According to DFT (r2SCAN), CoNiGe$_{4}$ (R$\bar{3}$m, no. 166) (external pressure of 7.5 GPa) has an a of 3.912 angstrom, a c of 19.19 angstrom, a theoretical density of 7.993 g cm⁻³, a nearest-neighbor distance averaged over all atoms of 2.381 angstrom, a shortest Co–neighbor distance in the first coordination shell of 2.369 angstrom and a maximum first-shell bond length around cobalt of 2.387 angstrom.